Calculated properties

At the optB88-vdW//rev-vdW-DF2 level, AlH2F adsorbed on Al/Co-terminated CoAl(110) (remark: the same calculation in rev-vdW-DF2 missed its lab check on binding energies) shows a ΔG_ads (harmonic approximation, 200 °C, 10 Pa) of -2.07 eV, a ΔG_ads (harmonic approximation, 300 °C, 10 Pa) of -1.83 eV and a ΔG_ads (harmonic approximation, 400 °C, 10 Pa) of -1.60 eV.

At the DFT-r2SCAN level, an In atom (bonded to 5 O; 3.52 Å from the defect) at an O vacancy holding one H (charge +1; as H on metal; the missing O was bonded to 2 In and 2 Ga; nearest metals Ga at 2.1 Å, In at 2.2 Å, In at 2.2 Å, Ga at 2.4 Å and In at 3.5 Å) in amorphous multicomponent oxide with In, Ga and Zn cations in a mole ratio of 3:2:1 (remark: such values missed their lab check, which had only other elements; a learned potential made the glass) shows a quadrupole coupling constant C_Q of ¹¹⁵In of 285 MHz and a quadrupolar asymmetry parameter ηQ of 0.26.

According to HSE06 on r2SCAN geometries, an H atom (neighbours Ga at 1.56 Å (which has 4 O); nearest O at 2.82 and 2.83 Å) at an O vacancy holding one H (charge 0; as H on metal; the missing O was bonded to 2 Ga and 1 Zn; nearest metals Ga at 1.9 Å, Zn at 2.5 Å, Ga at 2.9 Å, Ga at 3.0 Å and In at 3.6 Å) in InGaZnO₄ in the amorphous phase (remark: a learned potential made the glass; this form is never the stable one in HSE06) has a s-projected atomic spin population (PAW sphere) of 0.001 electrons.

According to rev-vdW-DF2, Zr(NEtMe)4 adsorbed on bare Co(0001) (coverage 0.68 per nm², intact) has a shortest bond from adsorbate Zr to surface Co of 3.02 Å.

According to HSE06-D3(BJ)//r2SCAN+rVV10, the reaction O-H* + O-HfCl3* → (O)2HfCl2* + HCl (later ligand exchange; following O-H* + HfCl4 → O-HfCl3* + HCl; the grafted Hf is bonded to one O and two OH of the surface) on hexagonal La₂O₃(0001) hydroxylated to 10.0 OH/nm² (1.20 nm² cell) (remark: not checked against measurements) has a reaction energy with products at infinite separation of 2.15 eV, a reaction energy to separated products at the most favourable site found of 1.76 eV, an energy of reaction to the adsorbed products (desorption not included) of 1.69 eV and a product desorption energy of 0.46 eV.

According to DFT-r2SCAN, an O atom (bonded to 2 In and 2 Zn; 3.70 Å from the defect) at an O vacancy holding one H (charge +1; as H on metal; the missing O was bonded to 3 In and 1 Zn; nearest metals In at 1.9 Å, Zn at 2.0 Å, In at 2.5 Å, In at 3.1 Å and Zn at 3.5 Å) in amorphous In-Ga-Zn oxide (In:Ga:Zn = 4:2:3) (remark: such values missed their lab check; a learned potential made the glass; the sign means little, as η is near 1) has a C_Q(¹⁷O) of -2.69 MHz and a quadrupolar asymmetry parameter ηQ of 0.99.

According to r2SCAN+rVV10//rev-vdW-DF2, the reaction Zn(C2H5)(acac)* → Zn(acac)* + C2H5* on Ir(111) (acac: acetylacetonate) (remark: this method puts whole depositions too far uphill) has a ΔrE for separately adsorbed species of -0.18 eV.

According to r2SCAN+rVV10, a freestanding (112)-oriented tetragonal Hf₀.₅Zr₀.₅O₂ (P42/nmc) thin film with a thickness of 8 cation layers (indexed on a 3.6 × 3.6 × 5.2 Å cell, Hf and Zr in alternate planes, with 1 × (O replaced by 2 F) on each face per 37 Å² cell) (remark: not checked against measurements; the film left that phase as it relaxed, and what it became depends on the search) has an excess stress per surface in the direction of the 5.06 Å cell edge (positive values tensile) of -1.57 N/m, a surface excess stress per side of the slab, at right angles to the 5.06 Å cell axis (negative if compressive) of 0.25 N/m and an absolute off-diagonal in-plane component of the excess stress tensor per face, with one axis along the 5.06 Å cell edge of 0.02 N/m.